Calculated properties

compound  space group  system  functional  remark  result
a-InGaZnO4 at a low density of 5.53 g/cm³  -  Zn atom (bonded to 4 O; 3.51 Å from the defect) at an O vacancy (charge 0; the missing O was bonded to 2 In and 1 Zn; nearest metals In at 1.6 Å, In at 1.9 Å, Zn at 3.4 Å, Zn at 3.4 Å and Zn at 3.5 Å)  HSE06 on r2SCAN geometries  such values missed their lab check; a learned potential made the glass  zinc-67 quadrupolar coupling C_Q -12.7 MHz
MoI4  Cmc21  -  optB88-vdW//rev-vdW-DF2  open d shells are described poorly without a U; only collinear orders in a small cell were searched  net magnetisation per formula unit 0.00 μB; site magnetic moment (max.) 0.91 μB
Sr5Ti4O13 in the Ruddlesden-Popper structure  -  stress-free, space group Ccce, the ideal Ruddlesden-Popper cell's axes a ≤ b, single domain at 0 K and fixed strain  LDA  the same calculation in r2SCAN+rVV10 missed its lab check; functionals disagree over twofold along one direction; functionals disagree on whether it's polar; the soft mode is very sensitive to the pseudopotentials  static dielectric constant ε0 in the a direction 288; static relative permittivity along the b axis 288; static dielectric constant along c 44.3
an isolated pair of neutral Ar and Os atoms  -  lowest electronic state found, relative to the separate atoms  scalar-relativistic LDA  not checked against measurements  interaction potential at an internuclear distance of 0.7 Å 599.4 eV; interaction potential at an internuclear distance of 0.8 Å 360.4 eV; interaction potential at an internuclear distance of 0.9 Å 219.9 eV
Si-I  -  Tc_i, charge -1, spin 1, about Td symmetry, nucleus: Si with 4 Si at 2.35 to 2.36 Å, 5.93 Å from the atom with the most spin, mean of 12 alike  PBEsol on HSE06 geometries  sensitive to the k-mesh  N↑ − N↓ in the atom's Voronoi cell 0.012 electrons
monoclinic HfO2  P21/c  Y on Hf's site next to a vacancy of O, charge 0, spin 1/2, on the O site with 3 Hf at a mean 2.08 Å, about C1 symmetry, nucleus: O with 3 Hf at 2.04 to 2.18 Å, 3.73 Å from the atom with the most spin  DD-PBE0 on HSE06 geometries  -  a_iso(¹⁷O) -8.81 MHz; oxygen-17 anisotropic hyperfine constant b, defined by A∥ = a + 2b -1.59 MHz; eQV_zz/h at the ¹⁷O nucleus 1.17 MHz; N↑ − N↓ in the atom's Voronoi cell 0.037 electrons
c-BN  -  C_B, charge 0, spin 1/2, about C3v symmetry, nucleus: N with 4 B at 1.55 to 1.56 Å, 3.75 Å from the atom with the most spin, mean of 3 alike  DD-PBE0 on HSE06 geometries  this charge is never the stable one  isotropic hyperfine parameter A_iso of ¹⁴N 5.50 MHz; dipolar hyperfine coupling T of ¹⁴N (A∥ = A_iso + 2T) 0.29 MHz; ¹⁴N quadrupole coupling constant e²qQ/h 0.06 MHz; N↑ − N↓ in the atom's Voronoi cell 0.005 electrons
gaseous Ti(NMe2)3(O2CH)  -  -  PBE0-D3(BJ)  -  magnitude of the dipole moment 1.07 D; energy of the highest occupied molecular orbital -6.17 eV; calculated energy difference between the LUMO and the HOMO 5.34 eV; zero-point energy (ZPE) 707.3 kJ mol⁻¹; standard-state entropy at 298 K 582 J/(mol K); strongest IR band position (harmonic) 2976 cm^-1
AlRu  Pm-3m, #221  under a constant hydrostatic tension of 2 GPa, in tension along [111], other stresses relaxed, stress and strain counted from the hydrostatic state  r2SCAN  run without spin, though a magnetic state lies lower at the highest stress; past the first instability in r2SCAN  volume strain εV in tension at ε = 15% 6.9 %; volume strain εV in tension at ε = 17.5% 7.8 %; volume strain εV in tension at ε = 20% 8.7 %; volume strain εV in tension at ε = 22.5% 9.5 %
single Ir adatom on the Al(111) surface  -  -  r2SCAN+rVV10  the adatom is metastable, as it's lower once it enters or rearranges the surface  ΔE for adatom–surface atom exchange -1.824 eV
Rh  Fm-3m, #225  bound vacancy–argon pair  r2SCAN+rVV10 on rescaled r2SCAN geometries  not checked against measurements; the small cell strains the interstitial, raising its energy  log10 of the vacancy-to-host-atom ratio at which half of the argon is trapped at 100 °C -101.0; log10 of the vacancy-to-host-atom ratio at which half of the argon is trapped at 400 °C -56.3; log10 of the vacancy-to-host-atom ratio at which half of the argon is trapped at 800 °C -35.6
a-SiO2 with a surface OH coverage of 4.1 per nm²  -  reaction [C4H10O2Si]H* + MoO2Cl2 → [C4H10O2Si]MoO2Cl* + HCl at a full inhibitor layer of butyltrihydroxysilane (bound by Si(nBu)(OH)3 + H* → SiC4H11O2* + H2O; 2.8 per nm²), 1.45 nm² cell  r2SCAN+rVV10  one patch of a glass that a learned potential made; the slab has a lower form  Bader partial charge on the reacting O atom in the transition-state structure -1.40 e; Bader partial charge on the reacting H atom in the transition-state structure 0.46 e; Bader partial charge on the reacting Mo atom in the transition-state structure 2.63 e; Bader partial charge on the reacting Cl atom in the transition-state structure -0.48 e